- the aqueous cleavage of the Si-Si bond of Si(OH)3-Si(OH)3 (a cluster model of silicon) by HF2⁻, 3 further explicit waters, etchant at 1 mol/L, associative path: r2SCAN-D4/SMD//B3LYP-D4 (remark: this method missed its lab check; the change with temperature is unreliable) decadic logarithm of the Eyring–Polanyi rate per bond in s⁻¹ at 80 °C with etchant at 1 mol dm⁻³ 1.2
- Si–N bond cleavage by aqueous HF2⁻ in the silicon nitride cluster model Si(OH)3-NH2, 1 extra explicit H2O, 1 M etchant, associative mechanism: DLPNO-CCSD(T)/CBS//B3LYP-D4 plus ωB97M-V/SMD solvation (remark: this method missed its lab check; the change with temperature is unreliable; with so few waters the barrier may be far off; ωB97M-V's Si-N barriers are far below those from measured etch rates) decadic logarithm of the Eyring–Polanyi rate per bond in s⁻¹ at 80 °C with etchant at 1 mol dm⁻³ 4.0
- neutral aqueous hydrolysis of Sc(OH)F(H2O)–OSc(OH)2(H2O) (a cluster mimicking Sc2O3) at the Sc–O bond, hydrolytic cleavage in neat water with 3 additional explicit waters: r2SCAN-D4/SMD//B3LYP-D4 (remark: this method missed its lab check; the change with temperature is unreliable; the metal has fewer neighbors than in many solids, so may react far more easily than its film; the metal may hold too few waters; ωB97M-V's barriers on metals are below measured ones; forms with a further bridge, which can be much lower, were left out) log10 of the Eyring rate constant per bond (s⁻¹) in pure water at 80 °C 7.6, log10 of the Eyring rate constant per bond (s⁻¹) in pure water at 160 °C 8.4
- Si-N cleavage reaction in the SiN_x wet etch by aqueous H3PO4 (model cluster SiF3-N(SiH3)2), 1 M etchant, 4 more waters treated explicitly, associative channel: PBE0-D3(BJ)/SMD//B3LYP-D4 (remark: this method missed its lab check; the change with temperature is unreliable; ωB97M-V's Si-N barriers are far below those from measured etch rates) decadic logarithm of the Eyring–Polanyi rate per bond in s⁻¹ at 80 °C with etchant at 1 mol dm⁻³ 6.6, decadic logarithm of the Eyring–Polanyi rate per bond in s⁻¹ at 160 °C with etchant at 1 mol dm⁻³ 5.7
- Si–N bond cleavage by F⁻ in the silicon nitride cluster model SiF3-NHSiH3 in aqueous solution, 1 M etchant, 2 more waters treated explicitly, associative channel: PBE0-D3(BJ)/SMD//B3LYP-D4 (remark: this method missed its lab check; the change with temperature is unreliable; ωB97M-V's Si-N barriers are far below those from measured etch rates) decadic logarithm of the Eyring–Polanyi rate per bond in s⁻¹ at 80 °C with etchant at 1 mol dm⁻³ 5.8
- the aqueous cleavage of the In-As bond of In(OH)2(H2O)-AsH2 (a cluster model of InAs) by OH⁻, 2 further explicit waters, etchant at 1 mol/L, hydrolysis: LC-ωPBE-D3(BJ)/SMD//B3LYP-D4 (remark: this method missed its lab check; the change with temperature is unreliable; the metal has fewer neighbors than in many solids, so may react far more easily than its film; the metal may hold too few waters; ωB97M-V's barriers on metals are below measured ones) decadic logarithm of the Eyring–Polanyi rate per bond in s⁻¹ at 80 °C with etchant at 1 mol dm⁻³ -3.3
- Si-N cleavage reaction in the SiN_x wet etch by aqueous H3PO4 (model cluster Si(NH2)3-NH2), 1 M etchant, 2 more waters treated explicitly, associative channel: LC-ωPBE-D3(BJ)/SMD//B3LYP-D4 (remark: this method missed its lab check; the change with temperature is unreliable; ωB97M-V's Si-N barriers are far below those from measured etch rates) decadic logarithm of the Eyring–Polanyi rate per bond in s⁻¹ at 80 °C with etchant at 1 mol dm⁻³ 5.3, decadic logarithm of the Eyring–Polanyi rate per bond in s⁻¹ at 160 °C with etchant at 1 mol dm⁻³ 7.0